DFT results

* adsorbed Ir monomer on clean α-MoO3(010), unreacted with the surface: DFT-PBEsol (remark: the same calculation in r2SCAN+rVV10 missed its lab check) −E_ads, relative to the free atom (positive for stable adsorption) 5.09 eV
* the gas-phase dissociative electron attachment e⁻ + CH3OO → O2 + CH3⁻, parent molecule: methylperoxyl radical: ωB97M-V//ωB97X-D3(BJ) (remark: not checked against measurements) E_th (thermochemical, 0 K) 1.30 eV
* S-substituted IrAl(110) (one Al replaced in the terminating Al/Ir plane), relaxed S position: off-site: r2SCAN+rVV10 on rescaled rev-vdW-DF2 geometries (remark: the same calculation in rev-vdW-DF2 missed its lab check on pure metals) formation energy of substitutional S on the Al site relative to H2S(g) − H2(g) and Al(s) 1.36 eV, segregation energy E_seg with respect to the same type of site at a depth of 4.4 Å (negative if this site is favoured) -3.50 eV
* Si(100)-(2×1) with one NH2 and one H coadsorbed on each dimer in a non-alternating arrangement along the row, O atom (bonded to 2 Si of the surface) of reacted H2O2 (split into H2O (with no bond to the surface) and O (on Si)), θ = 0.85 nm⁻²: HSE06 ΔSCF on r2SCAN+rVV10 geometries (remark: other products may be lower) O 1s core-level binding energy (CLBE, from the surface's pre-adsorption vacuum level, aligned to one measured peak) 535.47 eV
* free-standing rock-salt (Fm-3m) ZnO(110) slab with 7 cation layers, zero adsorbate coverage: HSE06 on r2SCAN+rVV10 geometries (remark: not checked against measurements; it may have no barrier to the lower form; only metastable; the k-mesh can miss a band edge) two-surface average ionization energy (IE) 5.75 eV, depth of the conduction band minimum below the vacuum level, averaged over both faces 4.29 eV, calculated band gap (counting any surface states) 1.5 eV
* gas-phase reaction InH3(CO) → InH3 + CO: ωB97M(2)//PBE0-D3(BJ) (remark: this method missed its lab check) bond dissociation enthalpy at 298 K 24.3 kJ/mol
* AlN, H_i–V_N center, charge -2, atom: Al with 1 H at 1.63 Å and 3 N at 1.97 to 2.02 Å, 1.6 Å from the defect: r2SCAN ΔSCF (remark: such values missed their lab check, which had only other elements) Al 2p XPS chemical shift relative to the defect-free host -1.47 eV, Al 2p initial-state CLS vs. defect-free bulk -0.93 eV, final-state contribution to the Al 2p core-level shift relative to the perfect crystal -0.54 eV
* wurtzite CoO(0001) with 5.7 bridging OH per nm² (a model of native cobalt oxide), reaction HfCp(OMe)3 → Hf(C5H5)(OMe)2* + OMe* (HfCp(OMe)3 = (cyclopentadienyl)trimethoxohafnium), in-plane cell area 1.40 nm²: HSE06-D3(BJ)//r2SCAN+rVV10 (remark: r2SCAN+rVV10 missed its lab check on barriers; other bonds change too; the saddle may be that of another motion) E_TS relative to the separated reactants -1.65 eV